We ran GFN1-xTB (tight binding) on Ti3SnO8 (P2) and found that its harmonic average of the effective mass of holes over crystal directions is 1.176 m_0.

We ran EV93 on Cd3STe2 (Imm2) and found that its harmonic average of the effective mass of holes over crystal directions is 0.284 m_0.

We ran r²SCAN on monoclinic WAlO$_4$ (C2/m, no. 12) (remark: doubtful) and found that its effective mass of electrons is 3.58 m_0.

When beta-Mg$_2$V$_2$O$_7$ (biaxial ε$_∥$ = -3%, (001) plane) is calculated with GGA-PBEsol (remark: doubtful), the effective mass of electrons is 4.43 m_0.

We ran GGA-PBEsol on monoclinic Ru$_4$Rh$_3$Co (Pm, no. 6) (under biaxial strain of +1.6% in the (001) plane, other dimensions fixed) and found that its mean nearest-neighbor separation is 2.608 Å, its shortest center-to-vertex distance in the Co coordination polyhedron is 2.582 Å and its longest Co–neighbour distance in the first coordination sphere is 2.751 Å.

We ran rev-vdW-DF2 on trigonal Nb$_3$TeS$_5$ (P31m, no. 157) and found that its mean atomic volume is 20.3 Å^3/atom.

We ran GGA-PBEsol on tetragonal Ir$_8$Fe (I4/mmm, no. 139) and found that its mean atomic volume is 13.7 Å^3/atom.

We ran SevenNet-0 (machine-learned potential) on MnCo2Tl3 (P4/mmm) and found that its bulk modulus K is 75 GPa.

We ran PBEsol+DMFT on Fe2PtAl3 (P4/mmm) (+2% uniaxial strain along [100]) and found that its long-time d-shell moment in the paramagnet (maximum over sites) is 0.346 μB, its maximum equal-time d-shell moment is 1.645 μB and its quasiparticle mass enhancement is 1.464.

When cubic WS$_3$ (Pm$\bar{3}$m, no. 221) (+1% uniaxial deformation along [111], cell otherwise fixed) is calculated with GFN1-xTB (tight binding), the strain energy is 1.202 meV per atom and the uniaxial stress (tension positive) is 1.434 GPa.

We ran PET-OMat-S (machine-learned potential) on rhombohedral BaMgZn$_2$ (R3m, no. 160) (uniaxial strain ε = -1% along [0001]) and found that its mean atomic volume is 28.0 Å^3/atom.

We ran HSE06+D3 on orthorhombic CI$_2$Se$_4$ (Pna2$_1$, no. 33) (2 GPa) and found that its theoretical bandgap energy is 2.10 eV.

When monoclinic Sn$_4$PbSiN$_2$ (P2/m, no. 10) is calculated with GGA-PBEsol, the theoretical density is 7.874 g/cm^3, the mean nearest-neighbor separation is 2.549 Å, the cell length a is 5.614 Å, the unit-cell parameter b is 3.309 Å, the c is 8.605 Å and the β (conventional cell) is 103.1 °.

We ran GGA-PBEsol on MoMn2Al5 (I4/mmm) (-3% uniaxial strain along [100]) and found that its mean atomic volume is 13.7 Å^3/atom.

When trigonal Pb$_2$CdBr$_6$ (P$\bar{3}$1m, no. 162) is calculated with r2SCAN+rVV10, the theoretical lowest direct bandgap is 3.164 eV.

When monoclinic Sr$_2$NbN$_3$ (C2/c, no. 15) is calculated with PBEsol+DMFT, the long-time d-shell moment in the paramagnet (maximum over sites) is 0.041 μB and the maximum equal-time d-shell moment is 1.573 μB.